First-principles data

HgBr (space group I4/mmm), +0.8% uniaxial strain along [100] | r²SCAN (remark: doubtful) | hole mass (harmonic mean over directions): 0.718 m_e
calcium digermanide (CaGe₂) (space group P6/mmm) | MACE-MPA-0 (machine-learned potential) | energy relative to the P63mc structure: 104.1 meV/atom
ordered Zr₀.₅Ti₀.₅O₂ (space group Cmmm), sheared by +3% between the [100] and [010] axes | AM05+U | energy relative to the unstrained cell: 1.383 meV/atom | shear stress: 1.274 GPa
ZrMoP (space group P-62m) | GGA-PBE | density of states at the Fermi level: 0.433 states/eV per atom
CsMnCl3 (space group R3m) | r²SCAN | net moment: 0.33 μB per atom
rock-salt silver monoiodide | PET-OMAD-S (machine-learned potential) | bulk modulus: 43 GPa [observed: bulk modulus 26 GPa (B1, 298 K, high-pressure phase, extrapolated to zero pressure, Birch-Murnaghan fit with K0' assumed 5.4, high-pressure X-ray diffraction)]
PtPdSe₂S₂ (space group P2₁/c), -0.8% biaxial strain parallel to (001) | GGA-PBE (remark: doubtful: it relaxed to a cell whose proportions differ from the given one's by over 8%) | mean electron mass: 0.74 electron masses
Sn₂CTe₆ (space group C222) | HSE (remark: doubtful: the step to a band edge, which was taken from another method's bands, may not hold here) | calculated band gap: 0.00 eV
TiWCN (space group R3m) | r²SCAN | lattice constant a: 3.046 Å | lattice constant c: 15.07 Å | density: 10.60 g/cm³ | mean distance to the nearest neighbour: 2.129 Å | shortest distance from C to its first shell of neighbours: 2.092 Å | longest distance from C to its first shell of neighbours: 2.125 Å
Co₂HfO₄ (space group P4₁) | r²SCAN | net moment: 0.00 μB per atom
CuPt-ordered Ga2PAs (space group R3m), on the lattice of Al2PAs | GGA-PBEsol (remark: without LO-TO splitting) | top optical phonon: 344 cm⁻¹
bismuth(III) chloride (BiCl₃), sheet | r²SCAN | electron affinity: 4.22 eV